Calculated properties

compound & symmetry & system & functional & remark & V/N [Å³ per atom] \\
\hline
monoclinic CaNi$_{3}$ZnAl & P2/m & under uniaxial strain of -0.5% in the [100] direction & r2SCAN+rVV10 & - & 14.6 \\
tetragonal PdCo$_{8}$ & I4/mmm & biaxially strained by +1% in the (001) plane & HSEsol & doubtful: the cells may be in different spin or electronic states, so their differences needn't come from the stated change & 11.5 \\
monoclinic Rb$_{2}$TeBr$_{4}$I$_{2}$ & C2/m & - & optB88-vdW & - & 38.5 \\
trigonal NaLiZrF$_{6}$ & P312 & - & MS-PBEl & - & 14.2 \\
orthorhombic NiAgIn & Imma & - & r2SCAN & - & 18.4 \\
trigonal In$_{5}$GaAs$_{2}$Sb$_{4}$ & P3m1 & - & SG4 & - & 31.4 \\
monoclinic Mg$_{2}$CdZnSe$_{4}$ & Cm & biaxially strained by -1.6% in the (001) plane & PBEsol & - & 25.3 \\
orthorhombic Hf$_{2}$Ti$_{2}$In & Immm & - & SCAN+rVV10 & - & 19.6 \\
trigonal KRhS$_{2}$ & P$\bar{3}$m1 & - & PBEsol & - & 19.7 \\
triclinic AgMnInTe$_{3}$ & P1 & biaxially strained by +1.5% in the (100) plane & r2SCAN & - & 33.6 \\
tetragonal Ca$_{2}$AuSb & I4/mmm & - & SOGGA & - & 25.1 \\
tetragonal CdSiP$_{2}$ & I$\bar{4}$2d & - & r2SCAN & - & 21.2 \\
trigonal TaTi$_{2}$SiC$_{4}$ & P3m1 & - & MACE-MPA-0 (machine-learned potential) & - & 12.7 \\
tetragonal Nb$_{4}$CuGa & I422 & - & PBEsol & - & 16.2 \\
PtPd2 & I4/mmm & - & PET-OMAD-S (machine-learned potential) & - & 14.7 \\
Cs2RbI3 & P-3m1 & - & LDA & - & 49.0 \\